Computed values

formula	space group	theory	theoretical band gap [eV]
Sr2MgSb2	Cmc21	GW (G0W0@r2SCAN)	1.78
monoclinic RbHgPdF$_6$	C2	DFT-HSE06	3.13